Simulation summary

[ωB97M-V/C-PCM//B3LYP-D4] Si–O bond cleavage in Si(OSiH3)2F-OSiH3 (a cluster model of SiO2) by H3PO4 together with H3O⁺ in aqueous solution, 3 additional explicit water molecules, 1 M preassociated etchant, associative pathway (remark: this method missed its lab check): overall free-energy barrier ΔG‡ (25 °C, largest climb from the reactants or any earlier minimum) = 67.9 kJ/mol, base-10 logarithm of the per-bond Eyring rate in s⁻¹ at 25 °C and a pre-associated etchant concentration of 1 mol L⁻¹ = 0.9
[B3LYP-D4/C-PCM] first transition state in the aqueous cleavage of the Si-Si bond of Si(BH3⁻)(SiH3)(OH)-SiH3 (a cluster model of silicon with boron) by F⁻, 3 further explicit waters, etchant at 1 mol/L, direct path with no adduct; at this point: Si-F forms and Si-Si breaks (remark: continuum solvation is poor at so high a charge): Si–Si(leaving group) distance = 3.143 Å, magnitude of the imaginary wavenumber = 76 cm⁻¹, internuclear distance of the nascent Si–F bond = 1.745 Å, ∠(incoming group···central atom–leaving group) = 170 degrees
[r2SCAN ΔSCF] ordered Hf0.5Zr0.5O2 (Pc, no. 7), vacant Zr site (Va_{Zr}), polar orthorhombic phase, Hf and Zr in alternate (001) planes, charge -4, atom: Hf with 7 O at 1.98 to 2.29 Å, 3.4 Å from the defect (remark: such values missed their lab check, which had only other elements; the frozen core may make Hf's shifts 10 to 20% too large): binding-energy shift of the Hf 4f photoemission peak from its position in the defect-free material = -0.86 eV, initial-state Hf 4f binding-energy shift with respect to the pristine crystal = -0.84 eV, screening contribution to the Hf 4f binding-energy shift with respect to the pristine crystal = -0.02 eV
[HSE06 on r2SCAN geometries] a-InGaZnO4, In atom (bonded to 5 O and 1 H; to 6 O without the defect; 2.15 Å from the defect) at an O vacancy holding one H (charge -1; as H on metal; the missing O was bonded to 3 In and 1 Zn; nearest metals Zn at 1.7 Å, In at 2.0 Å, In at 2.3 Å, In at 2.3 Å and Zn at 3.0 Å) (remark: such values missed their lab check, which had only other elements; a learned potential made the glass; it may ionize in a larger cell; metals trap two of the electrons, and in HSE06 such forms are almost never as stable as charge +1): ¹¹⁵In C_Q = 231 MHz